Computed values

Co1 Mn1 Ni3 Pd3 [No. 99], -1% [001] uniaxial strain by GGA-PBE -> lattice constant a 3.770 Å, lattice constant c 7.309 Å, density 9.740 g/cm³, mean distance to the nearest neighbour 2.566 Å, shortest distance from Ni to its first shell of neighbours 2.521 Å, longest distance from Ni to its first shell of neighbours 2.675 Å
Cr4MoGe3 [I4/mcm] by GGA-PBE -> lattice constant a 9.484 Å, lattice constant c 4.954 Å
Na3InF6 [Fm-3m], at 10 GPa by GGA-PBEsol -> lattice constant a 8.045 Å, density 3.798 g/cm³, mean distance to the nearest neighbour 2.172 Å, shortest distance from In to its first shell of neighbours 2.001 Å, longest distance from In to its first shell of neighbours 2.001 Å, change in volume -14.00 %
TaNbO5 [P2/m], -0.5% biaxial strain in the (010) plane by GGA-PBEsol -> lattice constant a 6.163 Å, lattice constant b 3.789 Å, lattice constant c 7.294 Å, density 6.899 g/cm³, mean distance to the nearest neighbour 1.950 Å, shortest distance from Ta to its first shell of neighbours 1.921 Å